Formula & Symmetry & Method & Remark & Formation energy referenced to the Cmcm phases of Sr$_2$Sb$_2$O$_7$ and Ba$_2$Sb$_2$O$_7$ [meV atom⁻¹] \\
\hline
BaSr$_3$Sb$_4$O$_{14}$ & Amm2, no. 38 & DFT-r2SCAN & doubtful: the cell and its end members may not have kept one structure & 5.137 \\